Simulation summary

compound & symmetry & case & theory & remark & result \\
\hline
Zn$_3$Ni$_{10}$Si$_3$ & #38 & (010)-plane biaxial strain: -0.75% & LDA & - & electronic density of states near the Fermi level (within about 0.4 eV) 0.499 states/eV per atom \\
In$_6$La & #125 & uniaxial strain ∥ [100]: +1.5% & WC & - & electronic density of states near the Fermi level (within about 0.4 eV) 0.275 states/eV per atom \\
W$_3$TaS$_8$ & #25 & under 2 GPa & optB88-vdW & - & electronic density of states near the Fermi level (within about 0.4 eV) 0.212 states/eV per atom \\
Hf3Ni4 & R-3 & - & GGA-PBE & - & electronic density of states near the Fermi level (within about 0.4 eV) 0.672 states/eV per atom \\
Sn3Ge3P5N3 & P-6 & - & RPBE & - & electronic density of states near the Fermi level (within about 0.4 eV) 0.232 states/eV per atom \\
ordered Hf$_{0.2}$Ti$_{0.8}$Se$_2$ & #164 & ε$_{biax}$ = +2.4% in the (0001) plane, all other strains zero & PW91 & - & electronic density of states near the Fermi level (within about 0.4 eV) 0.291 states/eV per atom \\
Ni$_3$CoSi$_4$ & #26 & (001)-plane biaxial strain: +1.6% & GGA-PBE & - & electronic density of states near the Fermi level (within about 0.4 eV) 0.315 states/eV per atom; strain energy 3.873 meV/atom; mean in-plane stress σ$_∥$ (positive = tensile) 3.218 GPa \\
Hf3NbO8 & P2/m & - & GGA-PBEsol & doubtful & electronic density of states near the Fermi level (within about 0.4 eV) 0.262 states/eV per atom \\
ZrTiO2 & P-6 & - & GGA-PBEsol & - & electronic density of states near the Fermi level (within about 0.4 eV) 0.169 states/eV per atom \\
GaAgSeTe & #156 & - & PBE+D3(BJ) & - & electronic density of states near the Fermi level (within about 0.4 eV) 0.524 states/eV per atom \\
Al$_2$TiLa$_3$O$_9$ & #123 & (001)-plane biaxial strain: +1% & GGA-PBEsol & - & electronic density of states near the Fermi level (within about 0.4 eV) 0.202 states/eV per atom; electron spin polarization in an energy window around E$_F$ 27.91 %; maximum atom-resolved spin moment 0.411 Bohr magnetons; strain energy 2.232 meV/atom; mean in-plane stress σ$_∥$ (positive = tensile) 3.430 GPa \\
Zr$_2$NbSr$_3$O$_9$ & #123 & - & GGA-PBEsol & doubtful & electronic density of states near the Fermi level (within about 0.4 eV) 0.148 states/eV per atom \\
ordered PtS$_{1.4}$Se$_{0.6}$ & #156 & P3m1 configuration, 20% heteroatomic pairs & rev-vdW-DF2 & - & electronic density of states near the Fermi level (within about 0.4 eV) 0.173 states/eV per atom \\
TaSi$_3$C$_4$ & #156 & uniaxial strain ∥ [11$\bar{2}$0]: +0.8% & GFN1-xTB (tight binding) & - & electronic density of states near the Fermi level (within about 0.4 eV) 0.262 states/eV per atom \\
TiZrGe$_2$Si$_2$ & #3 & (001)-plane biaxial strain: +1% & LDA & - & electronic density of states near the Fermi level (within about 0.4 eV) 0.381 states/eV per atom \\
Ag2CdIn2S5 & P3m1 & - & optB88-vdW & doubtful & electronic density of states near the Fermi level (within about 0.4 eV) 0.402 states/eV per atom \\
PdPtFeCr & #25 & +3.38% shear, axes [001] and [010] & r²SCAN & - & electronic density of states near the Fermi level (within about 0.4 eV) 0.728 states/eV per atom; maximum atom-resolved spin moment 3.211 Bohr magnetons \\
Ti3MoSi2C6 & C2 & -1% biaxial strain in the (001) plane & GGA-PBEsol & - & electronic density of states near the Fermi level (within about 0.4 eV) 0.436 states/eV per atom; strain energy 1.387 meV/atom; mean in-plane stress σ$_∥$ (positive = tensile) -1.904 GPa \\
CoAl & R-3m & no spin & BLYP & - & electronic density of states near the Fermi level (within about 0.4 eV) 1.080 states/eV per atom; total energy with respect to the ferromagnetically initialised solution 33.65 meV per Co atom \\
Ga$_2$MgLi & #10 & - & SCAN & - & electronic density of states near the Fermi level (within about 0.4 eV) 0.297 states/eV per atom \\
NiCo$_7$Si$_8$ & #146 & (0001)-plane biaxial strain: +1.5% & rSCAN & - & electronic density of states near the Fermi level (within about 0.4 eV) 0.299 states/eV per atom; strain energy 6.386 meV/atom; mean in-plane stress σ$_∥$ (positive = tensile) 6.444 GPa \\
pyrite-type iridium ditelluride & - & uniaxial strain ∥ [111]: +3% & GGA-PBE & - & electronic density of states near the Fermi level (within about 0.4 eV) 0.670 states/eV per atom; strain energy 7.751 meV/atom; uniaxial stress σ (positive in tension) 3.552 GPa \\
Sn$_2$AlMn$_2$In & #99 & without spin polarization & GGA-PBEsol & - & electronic density of states near the Fermi level (within about 0.4 eV) 1.213 states/eV per atom \\
VSeS & #187 & - & PBE+D3(BJ) & - & electronic density of states near the Fermi level (within about 0.4 eV) 0.494 states/eV per atom; electron spin polarization in an energy window around E$_F$ -12.90 %; maximum atom-resolved spin moment 0.766 Bohr magnetons \\
Fe7O8 & R-3m & -4.5% uniaxial strain along [0001] & LDA & - & electronic density of states near the Fermi level (within about 0.4 eV) 0.876 states/eV per atom; electron spin polarization in an energy window around E$_F$ -6.18 %; maximum atom-resolved spin moment 3.293 Bohr magnetons \\
FeNiSn2 & P6/mmm & - & GGA-PBE & - & electronic density of states near the Fermi level (within about 0.4 eV) 0.715 states/eV per atom; electron spin polarization in an energy window around E$_F$ -17.75 %; maximum atom-resolved spin moment 1.844 Bohr magnetons \\
V$_2$ZrHfS$_8$ & #10 & FM ordering & LDA & - & electronic density of states near the Fermi level (within about 0.4 eV) 0.561 states/eV per atom; electron spin polarization in an energy window around E$_F$ 37.01 %; maximum atom-resolved spin moment 0.698 Bohr magnetons \\
MgSn$_2$Cd$_3$O$_6$ & #99 & - & GGA-PBEsol & - & electronic density of states near the Fermi level (within about 0.4 eV) 0.078 states/eV per atom \\
CoAuSe$_2$ & #38 & - & GGA-PBEsol & doubtful & electronic density of states near the Fermi level (within about 0.4 eV) 0.815 states/eV per atom; maximum atom-resolved spin moment 1.673 Bohr magnetons \\
Al$_3$Ti$_2$C$_4$ & #194 & - & vdW-DF-cx & - & electronic density of states near the Fermi level (within about 0.4 eV) 0.166 states/eV per atom \\
HfZr2NbO8 & I-42m & - & GGA-PBEsol & doubtful & electronic density of states near the Fermi level (within about 0.4 eV) 0.336 states/eV per atom \\
NiAs-type manganese monoantimonide & #194 & without spin polarization & GGA-PBE & - & electronic density of states near the Fermi level (within about 0.4 eV) 1.111 states/eV per atom \\